Calculated properties

Compound & Space group & System & Method & Result \\
\hline
AlWO$_4$ & C2/m & Bi$_{W}$, 1 in 8 & hybrid DFT (HSE06) & computed widest gap near the Fermi level 1.068 eV; computed gap between filled and empty levels 0.000 eV \\
Sc$_2$PAs & P6$_3$/mmc & (11-20)-oriented surface, 3.8 Å film & DFT (PBEsol) & ionization potential 5.3 eV \\
Al$_2$CuPtTi$_2$ & P-6m2 & (11-20)-oriented surface, 8.7 Å film & hybrid DFT (HSE06) & density of states within about 0.2 eV of the Fermi level 0.702 states/eV per atom \\
PdAsO$_4$ & I4$_1$md & Sn$_{As}$, 1 in 6 & DFT (PBEsol) & substitution energy -1.5 eV \\
LaScNi2Ga2 & P-3m1 & (10-10) surface, 11.0 Å film & DFT (r2SCAN) & work function 4.4 eV \\
Sn$_5$Ge$_7$ & P3 & In$_{Ge}$ (next to 4 Sn), 1 in 21 & DFT (r2SCAN) & lattice constant a 7.392 Å; lattice constant c 7.115 Å; mean distance from the doped site to its 4 nearest neighbours 2.731 Å; change in volume per atom 1.081 % \\
Cu$_2$PdHf$_2$ & P4/mbm & - & DFT (PBEsol) & density of states within about 0.4 eV of the Fermi level 0.772 states/eV per atom \\
BSe & - & V$_{Se}^{0}$ in a sheet, 36-atom cell, B-rich & DFT (r2SCAN) & formation energy 3.8 eV \\